Computed values

tetragonal LuScH4F2 (I4/mmm) / SevenNet-l3i5 (machine-learned potential) / enthalpy of formation -1.5 eV/atom
Sr4Sc2C (I41/amd) / DFT-PBEsol / enthalpy of formation 0.5 eV/atom
Ca2BiI (Imma) / DFT (r2SCAN) / enthalpy of formation -1.4 eV/atom
cubic Ti2MoRh (Pm-3m) / rSCAN (remark: doubtful: it includes the strain energy of another functional's geometry) / enthalpy of formation -0.6 eV/atom
tetragonal Cd5OS4 (I-4m2) / DFT-PBEsol / enthalpy of formation -0.7 eV/atom
orthorhombic copper zinc germanium sulfide (Ama2) / PET-OMat-S (machine-learned potential) / enthalpy of formation -0.5 eV/atom
cubic ScAgCu4 (F-43m) / DFT-PBEsol / enthalpy of formation -0.2 eV/atom
tetragonal CaCoSn (P4/nmm) / DFT (LDA) (remark: doubtful) / enthalpy of formation -0.4 eV/atom
rhombohedral InGa3N4 (R3m) / SevenNet-0 (machine-learned potential) / enthalpy of formation -0.3 eV/atom
MnGeTe3 (R-3), spins ferromagnetic / rev-vdW-DF2 / enthalpy of formation -0.1 eV/atom
trigonal Al4N2AsSb (P3m1) / WC (remark: doubtful: it includes the strain energy of another functional's geometry) / enthalpy of formation -0.5 eV/atom
trigonal Cs2LiRhF6 (P-3m1) / MS-B86bl / enthalpy of formation -2.3 eV/atom
cubic Zn2Si (Fm-3m) / DFT-PBEsol / enthalpy of formation 0.1 eV/atom
monoclinic MgZnHg4Te6 (Cm) / hybrid DFT (HSE06) / enthalpy of formation -0.5 eV/atom
rhombohedral PbHgSe2 (R-3m) / SCAN (remark: doubtful: it includes the strain energy of another functional's geometry) / enthalpy of formation -0.3 eV/atom
AuBiOSe (P4/nmm) / hybrid DFT (HSE06) / enthalpy of formation -0.5 eV/atom
tetragonal KTl2TaSe4 (I-42m) / PET-OMat-S (machine-learned potential) / enthalpy of formation -0.8 eV/atom
rhombohedral Ti2Co3Ir (R-3m) / DFT (LDA) (remark: doubtful: it includes the strain energy of another functional's geometry) / enthalpy of formation -0.4 eV/atom
orthorhombic Mo2Co3Al (Cmmm) / PET-OMat-S (machine-learned potential) / enthalpy of formation -0.1 eV/atom
rhombohedral Mn7Co (R-3m) / SevenNet-0 (machine-learned potential) / enthalpy of formation 0.0 eV/atom
orthorhombic MgCd3Se2Te2 (Cmm2) / PET-MAD-S 1.6 (machine-learned potential) / enthalpy of formation -0.8 eV/atom
rhombohedral MgBe4SSe4 (R3m) / DFT-PBEsol / enthalpy of formation -0.9 eV/atom
Pd4NiAuSn2 (Pmmm) / SevenNet-0 (machine-learned potential) / enthalpy of formation -0.4 eV/atom
tetragonal LaMnTiGe2 (I-4m2) / DFT-PBEsol / enthalpy of formation -0.6 eV/atom
rhombohedral cesium hexabromotantalate(V) (R-3) / DFT-PBEsol / enthalpy of formation -1.3 eV/atom
cubic MgZr3As (Pm-3m) / hybrid DFT (HSE06) / enthalpy of formation -0.2 eV/atom
trigonal Pb2Cd3SnS6 (P3m1) / vdW-DF3-opt1 (remark: doubtful: it includes the strain energy of another functional's geometry) / enthalpy of formation -0.6 eV/atom
cubic Li4HF3 (Pm-3m) / DFT-PBEsol / enthalpy of formation -2.3 eV/atom
Zn4AtI7 (Cm) / hybrid DFT (HSE06) (remark: doubtful: it includes the strain energy of another functional's geometry) / enthalpy of formation -0.7 eV/atom
rhombohedral Y5N (R-3m) / DFT-PBEsol / enthalpy of formation -0.6 eV/atom
tetragonal lithium gallium selenide (P-4m2) / DFT (r2SCAN) / enthalpy of formation -1.0 eV/atom
trigonal Zr3TiAs4 (P3m1) / DFT-PBEsol / enthalpy of formation -1.2 eV/atom